Calculated properties

| Formula | Symmetry | Case | Theory | Remark | Isotropic ⁶⁷Zn hyperfine coupling a [MHz] | Axial ⁶⁷Zn hyperfine coupling b (A∥ = a + 2b) [MHz] |
|---|---|---|---|---|---|---|
| wurtzite ZnO | P63mc | N on O's site next to N on O's site, charge +1, spin 1/2, about C1 symmetry, nucleus: Zn with 3 O at 1.91 to 1.93 Å and 1 N at 2.10 Å, 2.1 Å from the atom with the most spin | r2SCAN on HSE06 geometries | this charge is never the stable one; the isotropic part lacks core polarization | 19.3 | 3.03 |